{"formula": "Ga3AlP4", "sg": "P-43m", "case": "Au on Ga's site, an ordered alloy", "xc": "DD-RSH-CAM", "Au–P nearest-neighbour bond length for charge 0 [angstrom]": 2.38, "displacement of Au from the lattice site in charge state 0 [angstrom]": 0.16, "Au–P nearest-neighbour bond length for charge -2 [angstrom]": 2.41, "displacement of Au from the lattice site in charge state -2 [angstrom]": 0.01}